At the harmonic transition-state theory on rev-vdW-DF2 level, the reaction Al(CH3)2Cl* → Al(CH3)Cl* + CH3* on Al/Sc-terminated Al3Sc(111) precovered with 2.5 Me-amd per nm² (2.03 nm² cell, Me-amd: N,N'-dimethylacetamidinate) (remark: this method missed its lab check on clean surfaces' barriers; the layer rearranges into a higher form than its reference, and a lower one may exist; may be too fast, as any rise to the separated fragments isn't counted) shows a log10 k_fwd (s⁻¹) at 200 °C of 4.6, a log10 k_fwd (s⁻¹) at 300 °C of 5.9, a log10 k_fwd (s⁻¹) at 400 °C of 6.9 and a log10 of the reactive sticking coefficient at 300 °C, neglecting site blocking by the layer of -2.1.

According to r2SCAN+rVV10, an N adatom on fluorinated rutile GeO₂(110) carrying 5.6 nm⁻² terminal F and 5.6 nm⁻² bridging F (coverage of 0.93 × 10¹⁴ cm⁻²) (remark: at best metastable, as a reacted form is lower in r2SCAN+rVV10) has a deformation energy of the surface of 0.00 eV, an adsorbate-surface interaction energy relative to the deformed fragments of -0.09 eV, an E_ads,nl (nonlocal dispersion part of the adsorption energy) of -0.06 eV and a ΔE_ZPE on adsorption of 0.01 eV.

According to rev-vdW-DF2, the reaction Hf(CH3O)(MeCp)2(CH3)(g) + SiH3N(CH3)2(g) → HfSi(s) + 2 cyclo[C(CH2)CHCHCHCH](g) + CH3NCH2(g) + HCHO(g) + 3 H2(g) + CH4(g) (remark: this method missed its lab check, putting depositions too far uphill) has a reaction energy (electronic) of 6.39 eV, a Gibbs free energy of reaction at 200 °C and 1 bar partial pressure of each gas of 1.85 eV, a Gibbs free energy of reaction at 300 °C and 1 bar partial pressure of each gas of 1.05 eV and a Gibbs free energy of reaction at 400 °C and 1 bar partial pressure of each gas of 0.25 eV.

According to r2SCAN+rVV10//rev-vdW-DF2, the reaction Ru(CH2CHCHCH2)(CO)3* → Ru(CH2CHCHCH2)(CO)2* + CO* on Ru(0001) precovered with 10.1 O per nm² (1.59 nm² cell) (remark: the same calculation in rev-vdW-DF2 missed its lab check on clean surfaces' barriers; the barrier may be too high, as the path starts above the reactants' lowest state; the saddle has no imaginary mode on a rigid slab; it binds differently on the clean surface) has a transition-state destabilisation relative to the clean surface, both energies referenced to the gas (positive = less stable) of 2.39 eV.

According to RPBE, diffusion of the pair of substitutional Ta and a vacancy on Ti sites along the (011) twin boundary in C54 TiSi2 (with a the shortest axis and c the longest) (remark: not checked against measurements) has a ΔE_seg (reference: same defect in bulk TiSi₂, negative = segregation favored) of -0.31 eV.

At the PBEsol (partly with r2SCAN force constants) + T-matrix and Boltzmann transport level, the B_In defect in bixbyite In₂O₃ in Ia3̄, No. 206 (C2-symmetric In site, q = +3, 1 unpaired electron(s), off-centre B, no free-carrier scattering, 1×10²⁰ cm⁻³) (remark: the same calculation in r2SCAN missed its lab check on dopants that give free carriers; leaves out scattering by the defect's spin or reorientation; rough, as an atom is too loosely held to be harmonic) shows an average phonon-defect relaxation rate 1/τ at 0.5 THz, mass mismatch only of 0.014 ns⁻¹, an average phonon-defect relaxation rate 1/τ at 1 THz, mass mismatch only of 0.20 ns⁻¹, an average phonon-defect relaxation rate 1/τ at 1.5 THz, mass mismatch only of 0.92 ns⁻¹, an average phonon-defect relaxation rate 1/τ at 2 THz, mass mismatch only of 2.7 ns⁻¹, an average phonon-defect relaxation rate 1/τ at 3 THz, mass mismatch only of 11 ns⁻¹ and an average phonon-defect relaxation rate 1/τ at 4 THz, mass mismatch only of 34 ns⁻¹.

According to DD-r2SCAN, Ca on Ga's site next to interstitial Be in wurtzite GaN in P63mc (in its lowest form at each charge) (remark: not checked against measurements) has a minimum principal component of the elastic dipole tensor, charge state +1, Fermi level at the valence band maximum (positive for expansion) of 19.5 eV, an intermediate principal component of the defect elastic dipole in charge state +1, Fermi energy at the valence-band maximum, positive for a defect that expands the host of 19.7 eV and a highest elastic dipole principal value for the defect with charge +1, Fermi level at the top of the valence band (expansion positive) of 25.8 eV.

At the DFT (r2SCAN) level, germanium-doped GaSb (F-43m) with a dopant concentration of 5.5×10²⁰ atoms/cm³ (3.12% of the antimony replaced) (ordered doping with neutral centers, lattice parameters constrained to undoped r2SCAN+rVV10 values, excluding spin-orbit coupling) (remark: not checked against measurements) shows an E_V − E_F (undoped host with the same number of holes in jellium) of 0.253 eV.